DFT results

Task: estimate the harmonic transition-state theory on rev-vdW-DF2 result for NCCN* → CCN* + N* on Ru(0001) (remark: this method missed its lab check on barriers).
Answer: log10 of the rate constant of the forward reaction in s⁻¹ at 200 °C 8.1, log10 of the rate constant of the forward reaction in s⁻¹ at 300 °C 8.9, log10 of the rate constant of the forward reaction in s⁻¹ at 400 °C 9.5 and log10 of the site-normalized backward rate constant in s⁻¹ at unit coverages, 300 °C -3.2

Q: What does harmonic transition-state theory on optB88-vdW//rev-vdW-DF2 give for cyclo[CCCH2CH2CCCH2CH2]_ad + O_ad → cyclo[CCCH2CH2CCCH2CH]_ad + OH_ad on the (211) surface of Ir (remark: the same calculation in rev-vdW-DF2 missed its lab check on barriers)?
A: The log10 of the forward rate constant in s⁻¹ at 200 °C, per site at unit coverages is -3.0, the log10 of the forward rate constant in s⁻¹ at 300 °C, per site at unit coverages is -0.2, the log10 of the forward rate constant in s⁻¹ at 400 °C, per site at unit coverages is 1.8 and the log10 of the site-normalized backward rate constant in s⁻¹ at unit coverages, 300 °C is -1.5.

Task: estimate the harmonic transition-state theory on RPBE//rev-vdW-DF2 result for CCHC(O)CHCC(ads) → CCCHCO(ads) + CHC(ads) on Mo(110).
Answer: log10 of the rate constant of the forward reaction in s⁻¹ at 200 °C 2.2, log10 of the rate constant of the forward reaction in s⁻¹ at 300 °C 4.1, log10 of the rate constant of the forward reaction in s⁻¹ at 400 °C 5.5 and log10 of the site-normalized backward rate constant in s⁻¹ at unit coverages, 300 °C -1.5

Task: estimate the harmonic transition-state theory on optB88-vdW//rev-vdW-DF2 result for RhO(CH2CHCHCH2)* → Rh(CH2CHCHCH2)* + O* on Rh(111) (remark: the same calculation in rev-vdW-DF2 missed its lab check on barriers; the saddle has no imaginary mode on a rigid slab; DFT didn't follow the whole path).
Answer: log10 of the rate constant of the forward reaction in s⁻¹ at 200 °C 12.6, log10 of the rate constant of the forward reaction in s⁻¹ at 300 °C 12.6, log10 of the rate constant of the forward reaction in s⁻¹ at 400 °C 12.6 and log10 of the site-normalized backward rate constant in s⁻¹ at unit coverages, 300 °C 11.1